First-principles data

Compound, Space group, Method, Result
RbPd2F5, "Imma, #74", DFT-r2SCAN, ⟨q_Bader⟩(Rb) 0.93 e; ⟨q_Bader⟩(Pd) 1.20 e; ⟨q_Bader⟩(F) -0.67 e
Sr2PaScBi4, P2/m, r²SCAN+rVV10, ⟨q_Bader⟩(Sr) 1.39 e; ⟨q_Bader⟩(Pa) 1.65 e; ⟨q_Bader⟩(Sc) 1.57 e; ⟨q_Bader⟩(Bi) -1.50 e
Ba2GeS4, "Pnma, #62", r²SCAN+rVV10, ⟨q_Bader⟩(Ba) 1.53 e; ⟨q_Bader⟩(Ge) 1.43 e; ⟨q_Bader⟩(S) -1.12 e
NbFe2Pt8, "C2/m, #12", DFT-r2SCAN, ⟨q_Bader⟩(Nb) 1.73 e; ⟨q_Bader⟩(Fe) 0.95 e; ⟨q_Bader⟩(Pt) -0.45 e
Ti8FeCu3, P4/mmm, DFT-r2SCAN, ⟨q_Bader⟩(Ti) 0.70 e; ⟨q_Bader⟩(Fe) -1.52 e; ⟨q_Bader⟩(Cu) -1.17 e
KTl2PaI8, "P2/m, #10", r²SCAN+rVV10, ⟨q_Bader⟩(K) 0.83 e; ⟨q_Bader⟩(Tl) 0.59 e; ⟨q_Bader⟩(Pa) 2.14 e; ⟨q_Bader⟩(I) -0.52 e
potassium fluoride, "Pm-3m, #221", DFT-r2SCAN, ⟨q_Bader⟩(K) 0.87 e; ⟨q_Bader⟩(F) -0.87 e
NiCu4Zn3, "Immm, #71", DFT-r2SCAN, ⟨q_Bader⟩(Ni) -0.24 e; ⟨q_Bader⟩(Cu) -0.09 e; ⟨q_Bader⟩(Zn) 0.21 e